Computed values

## Fe3AlSi2 (space group P6/mmm, no. 191)
r2SCAN results
net magnetization: 0.00 μB per atom

## Mg3O(OH)4 (space group P-3m1, no. 164)
r2SCAN+rVV10 results
net magnetization: 0.00 μB per atom

## Ba5YO6 (space group C2/m)
r2SCAN results
net magnetization: 0.00 μB per atom

## NaScTiO4 (space group Pmc21, no. 26)
r2SCAN results
net magnetization: 0.00 μB per atom

## BiGa28Al3O48 (space group P1, no. 1)
r2SCANh results
net magnetization: 0.00 μB per atom

## LaBr2F (space group Pnma, no. 62)
r2SCAN results
net magnetization: 0.00 μB per atom

## PtC4O2N2H10Cl2 (space group P-1)
r2SCAN+rVV10 results
net magnetization: 0.00 μB per atom

## calcium copper oxychloride (space group I4/mmm, no. 139)
r2SCAN results
net magnetization: 0.00 μB per atom

## epsilon-Cu3Sn (space group Pmmn)
r2SCAN results
net magnetization: 0.00 μB per atom

## CuSbAs2 (space group P21/c)
r2SCAN results
net magnetization: 0.00 μB per atom

## Mn13Ge2 (space group P-3m1)
r2SCAN results
net magnetization: 0.00 μB per atom

## α-gallium phosphate (space group P3121, no. 152)
r2SCAN results
net magnetization: 0.00 μB per atom

## KIn4Cl5 (space group Immm)
HSE06 results
net magnetization: 0.00 μB per atom

## Co6Ga5Ge (space group Cmmm)
r2SCAN results
net magnetization: 0.00 μB per atom

## corundum-type Mg4Nb2O9
r2SCAN+rVV10 results
net magnetization: 0.00 μB per atom

## LiRu2B2 (space group P4/mbm, no. 127)
r2SCAN results
net magnetization: 0.00 μB per atom